Ca2Pd6Ga in C2/m by HSE → mean density of states in a window of roughly ±0.2 eV centred on E_F 0.242 states/eV per atom
CaCu4As2 in R-3m, +3.6% shear strain between [11-20] and [1-100] by r²SCAN → mean density of states in a window of roughly ±0.2 eV centred on E_F 0.185 states/eV per atom, strain-induced change in total energy 3.268 meV/atom, shear stress 1.832 GPa
Co2RuNi2Al5 in P4mm by GGA-PBEsol → mean density of states in a window of roughly ±0.2 eV centred on E_F 0.464 states/eV per atom, spin polarization near E_F 5.29 %, maximum local spin moment 0.292 μ_B
Pd2B in Pnnm by r²SCAN → mean density of states in a window of roughly ±0.2 eV centred on E_F 0.263 states/eV per atom
YAgSi in P6_3/mmc by GGA-PBEsol → mean density of states in a window of roughly ±0.2 eV centred on E_F 0.376 states/eV per atom, arithmetic mean of the Voigt and Reuss shear moduli 52.99 GPa, Hill Young's modulus E_H 134.2 GPa, elastic stiffness constant C11 198.8 GPa, elastic stiffness constant C12 75.80 GPa, elastic stiffness constant C13 63.23 GPa
TiMnCoGa in F-43m, (001) in-plane biaxial strain of -0.8% by r²SCAN (remark: doubtful) → mean density of states in a window of roughly ±0.2 eV centred on E_F 0.855 states/eV per atom, avg. Fermi velocity v_F 2.246 10⁵ m/s, spin polarization near E_F -34.61 %, maximum local spin moment 3.456 μ_B, strain-induced change in total energy 0.604 meV/atom, half-trace of the in-plane stress tensor (compression negative) -0.619 GPa
Rh7Al in Fm-3m by HSE → mean density of states in a window of roughly ±0.2 eV centred on E_F 0.456 states/eV per atom
TaIr2 in Fd-3m by OFR2 → mean density of states in a window of roughly ±0.2 eV centred on E_F 1.200 states/eV per atom